First-principles data

MoW3C4 in Imm2, (100) surface, slab thickness = 5.8 Å by HSE06 => work function Φ 4.58 eV
GaRhYCa in Amm2, (010) surface, slab thickness = 8.1 Å by PBEsol => work function Φ 3.07 eV